Simulation summary

vitreous ZrO2, reaction Zr-O + HBr → Zr-Br + H-O of one molecule with one Zr-O bond, at one representative 2.38 Å Zr–O bond, attacked Zr coordinated by 6 O, leaving O by 4 Zr at 86°, 92° and 92° to that bond
functional: rev-vdW-DF2 on r2SCAN+rVV10 geometries
remark: the same calculation in r2SCAN+rVV10 missed its lab check on reaction energies; a learned potential made the glass; other bonds change too; the search is unsure in glasses with a metal; the molecule falls apart with no barrier
reaction energy (from the free gas and the empty glass, negative if favourable): 1.92 eV

amorphous ZnSnO3, reaction Sn-O + H2 → Sn-H + H-O of one molecule with one Sn-O bond, at one 2.18 Å bond picked as typical, with the attacked Sn bonded to 6 O, and the leaving O to 1 Zn and 2 Sn at angles of 96° and 118° to the bond
functional: r2SCAN on r2SCAN+rVV10 geometries
remark: the same calculation in r2SCAN+rVV10 missed its lab check on reaction energies; a learned potential made the glass; the search is unsure in glasses with a metal; reducing the cations instead may be far more favourable; the molecule falls apart with no barrier
reaction energy (from the free gas and the empty glass, negative if favourable): 1.36 eV